First-principles data

DFT-PBEsol gives CoNi2Ge4 [R-3m] a volume per atom of 14.1 Å³/atom.
DFT-r2SCAN gives TiFe2Al [P4/mmm] a ΔEf of -0.19 eV/atom.
DFT-HSE06 predicts that GdScCu4 [Pnnm] (remark: doubtful: it includes the strain energy of another functional's geometry) has a relative energy vs. Pmna ordering of -1.659 meV atom⁻¹.
MGGAC predicts that K2MgIBr3 [Immm] (pressurized to 1.5 GPa) has an optical transition energy (median) of 9.643 eV.
DFT-r2SCAN gives NiB4 [R-3m] (+1.6% (0001) biaxial strain, out-of-plane dimension fixed) a mean distance to the closest neighbouring atom of 1.761 Å, a minimum first-shell coordination distance d_min of Ni of 2.061 Å and a maximum distance from Ni to its first-shell neighbors of 2.105 Å.
DFT-PBEsol gives Ti2CoNiSi2 [R3m] ((0001) biaxial strain, ε = +1%) (remark: doubtful: the average over energy may be far from the value at the Fermi level itself, and can even change the other way) a near-Fermi-level density of states (DOS, window half-width ≈ 0.2 eV) of 0.686 states/eV per atom.
DFT-r2SCAN gives Sc3Pd2Ag [P4/mmm] a length of lattice vector a of 3.329 Å, a cell length c of 10.08 Å, a density of 6.769 g/cc and a mean distance to the closest neighbouring atom of 2.872 Å.
RPA@PBEsol predicts that CrCo4Al3 [P4/mmm] (remark: doubtful: it includes the strain energy of another functional's geometry) has a ΔEf of -0.32 eV/atom.